Simulation summary

MoP (P-6m2), (11-20) surface, 6.4 Å film | revPBE | vacuum work function 4.56 eV
monoclinic AlGa3In2N6 (Cm, #8), neutral Al self-interstitial (Al_i), 36-atom supercell, elemental reference states | optB88-vdW (remark: doubtful: it includes the strain energy of another functional's geometry) | formation energy 5.10 eV
trigonal BiC2V (P3m1, #156) | PBE+D3(BJ) | lattice constant a 3.467 Å | lattice constant c 11.82 Å
LiPbOI (C2/m), neutral I vacancy, 24-atom cell | DFT (PBE) | mean outward displacement of first-shell atoms from the defect site 0.380 Å | largest displacement of a host atom 0.649 Å